DFT results

HSE06+D3(BJ) predicts that a 2D sheet of TaW<sub>2</sub>S<sub>3</sub>Se<sub>3</sub> [Cm] (1 monolayer) (remark: doubtful) has a WF of 5.39 eV.

PBEsol gives the (100) surface of ZrNi2Al5 [I4/mmm] (6.0 Å film) (remark: doubtful: the k-mesh, or the interpolation on it, may be too coarse) a WF of 4.45 eV.

GAM gives the (001) surface plane of AgSn<sub>2</sub>Bi [Cmcm] (t<sub>film</sub> = 4.3 Å) a WF of 4.23 eV.

HSE06 gives the (010) surface of TaNb2Mo3 [Amm2] (9.6 Å film) a WF of 3.66 eV.

PBEsol predicts that the (100) surface plane of YFe<sub>2</sub>Ge<sub>2</sub> [I4/mmm] (t<sub>film</sub> = 5.9 Å) has a WF of 4.08 eV.

r2SCAN predicts that the (11-20) surface plane of Ba<sub>6</sub>Sr<sub>8</sub>Ni [R-3] (t<sub>film</sub> = 11.3 Å) has a WF of 2.36 eV.

PBEsol gives the (100) surface plane of perovskite YFeO<sub>3</sub> (t<sub>film</sub> = 8.3 Å) a WF of 4.36 eV.

optB86b-vdW predicts that the (110) surface plane of HfTiAg<sub>2</sub> [P4mm] (t<sub>film</sub> = 9.4 Å) has a WF of 4.43 eV.